RPBE//rev-vdW-DF2 predicts that the reaction Co(tmeda)Cl2* + SiCl3* → Co(tmeda)Cl* + SiCl4* on Co/Si-terminated CoSi2(110) (tmeda: tetramethylethylenediamine) (remark: this method puts whole depositions too far uphill) has a ΔE$_r$ (each adsorbed species calculated separately) of -0.32 eV.
rev-vdW-DF2 gives OH(ads) → H(ads) + O(ads) on Mo$_3$Si(110) (Si termination) with 17.7 Si nm⁻² preadsorbed (1.35 nm² surface supercell) (remark: not checked against measurements; the surface itself rearranges; the layer rearranges into a lower form than its reference; the search may have missed a lower arrangement of the layer) a ΔE$_r$ (each adsorbed species calculated separately) of -0.75 eV.
RPBE//rev-vdW-DF2 gives Ir(100): SiH$_3$OC(CH$_3$)(CHC(CH$_3$)(O))* -> SiH$_2$OC(CH$_3$)(CHC(CH$_3$)(O))* + H* (remark: not checked against measurements; a lower, chelated state may have been missed) a ΔE$_r$ (each adsorbed species calculated separately) of -1.90 eV.
ωB97M-V//r2SCAN+rVV10 gives the reaction O-H* + O-Ti(OiPr)3* → (O)2Ti(OiPr)2* + iPrOH (later ligand exchange; following O-H* + Ti(OiPr)4 → O-Ti(OiPr)3* + iPrOH; the grafted Ti is bonded to two O of the surface) on hydroxylated monoclinic HfO2(-111), with 2.3 terminal OH and 2.3 bridging OH per nm² (1.31 nm² cell) (remark: not checked against measurements) a reaction energy with products at infinite separation of 3.03 eV, a reaction energy to the separated products at the best site found of 2.59 eV, an energy change of reaction up to the adsorbed products of 1.52 eV and a desorption energy of the gaseous product of 1.51 eV.